Computed values

cinnabar HgTe (P3121), (10-10) surface, 5.5 Å film by PBEsol+D3(BJ) (remark: doubtful: it includes the strain energy of another functional's geometry) → γ_surf 0.75 J m-2
naumannite (Ag2Se), (001) facet, film thickness 7.7 Å by PBE → γ_surf 0.16 J m-2
cubic AlAs, (110) facet, film thickness 12.2 Å by r2SCAN (remark: doubtful: it includes the strain energy of another functional's geometry) → γ_surf 0.86 J m-2
HfZr2CN2 (Immm, No. 71), (001) facet, film thickness 14.7 Å by vdW-DF-cx (remark: doubtful: it includes the strain energy of another functional's geometry) → γ_surf 2.82 J m-2